Task: estimate the DFT (PBEsol) result for Pd2Cu2Ag3 in Cm, No. 8 (biaxially strained by +3% in the (010) plane, cell otherwise fixed).
Answer: calculated band gap 0.00 eV

Q: What does r2SCAN meta-GGA give for Mg2FeCu3 in R-3m, No. 166 (remark: not the ground state)?
A: The calculated band gap is 0.00 eV.

Task: estimate the HSE12 result for Hg2ZnSTe2 in I-4m2, No. 119.
Answer: calculated band gap 0.91 eV

Q: What does r2SCAN meta-GGA give for monoclinic InTaO4?
A: The calculated band gap is 4.21 eV.

Q: What does sX-LDA give for MgGeZnSe3 in P3m1, No. 156?
A: The calculated band gap is 0.38 eV.

Task: estimate the r2SCAN+D3(BJ) result for Y2AuCu in Pmc2_1, No. 26.
Answer: calculated band gap 0.00 eV

Task: estimate the B3LYP result for GaAlPSb in P-4m2, No. 115.
Answer: calculated band gap 1.49 eV

Task: estimate the mBJ result for Na3Sc3Ga2N6 in P-6, No. 174 ((0001) in-plane biaxial strain of +0.8%).
Answer: calculated band gap 0.73 eV

Q: What does r2SCAN meta-GGA give for TiNb2Si3Ge3 in C2, No. 5?
A: The calculated band gap is 0.00 eV.

Q: What does HSE06 hybrid DFT give for TiNbSi2As2 in P4mm, No. 99?
A: The calculated band gap is 0.00 eV.

Task: estimate the HSE06 hybrid DFT result for Sr3CaNi4O8 in Pm, No. 6.
Answer: calculated band gap 2.37 eV

Q: What does MS1 give for CoNi4Al5 in P3m1 (at 4 GPa)?
A: The calculated band gap is 0.00 eV.